Simulation summary

At the LAK on r2SCAN geometries level, a Ga atom (bonded to 4 O at 1.82 to 1.89 Å) in amorphous InGaZnO4 (melt-quench model no. 4, without defects) (remark: such values missed their lab check; a learned potential made the glass) shows a nuclear quadrupole coupling constant C_Q of ⁷¹Ga of -12.4 MHz.